Simulation summary

NaMnSi2O6 pyroxene, neutral vacancy on the Mn sublattice, 40-atom cell by optB88-vdW+U → net spin magnetisation per cell 9 μ_B, largest atomic spin magnetic moment 3.081 μ_B
MgAu5Al (space group P4/mmm, #123), substitutional Cu impurity at the Au site (12-fold site), 1 in 20 by mBEEF (remark: doubtful: it includes the strain energy of another functional's geometry) → substitution energy 0.32 eV
Y3Ag3Si2Ge (space group P-62m, #189), (10-10) facet, 6.0 Å film by vdW-DF → electron work function 2.65 eV
MgSc6Sn (space group P-6m2) by DFT (r2SCAN) → second-order elastic constant C33 116.8 GPa, second-order elastic constant C44 42.71 GPa, Voigt-Reuss-Hill Poisson ratio ν_VRH 0.247, polycrystalline longitudinal elastic wave velocity v_l 5.472 km/s, transverse elastic wave velocity in the polycrystal 3.170 km/s, Debye temperature from elastic constants 366.0 K
Rb2LiAsO4 (space group P21, #4), substitutional Sr impurity at the Rb site (7-fold site), 1 in 8 by r2SCAN+D4 (remark: doubtful: it includes the strain energy of another functional's geometry) → substitution energy -0.16 eV
Al4B2N2AsP3 (space group P1, #1) by LAK (remark: doubtful: it includes the strain energy of another functional's geometry) → formation enthalpy -0.59 eV per atom
BaAuAl2Ge (space group I4mm, #107), (100) facet, 8.9 Å film by r2SCAN+SOC → electron work function 3.47 eV
HfZrCo2Ni2Zn2 (space group P-4m2) by DFT-LDA → mean density of states in a window of roughly ±0.4 eV centred on E_F 0.728 states/eV per atom